Compound & Space group & Case & Functional & Remark & Result \\
\hline
the gas-phase reaction As(OEt)3 → As(OH)(OEt)2 + C2H4 & - & - & r2SCAN-D4//PBE0-D3(BJ) & not checked against measurements & one-step enthalpy of the transition state relative to the reactants at 298 K 227.8 kJ mol⁻¹ \\
Cu & Fm-3m, #225 & coherent (111) twin boundary, compressed by 3% perpendicular to the plane, with the work term for that constant stress included & r2SCAN meta-GGA & not checked against measurements & fault energy per unit area 30.6 mJ/m² \\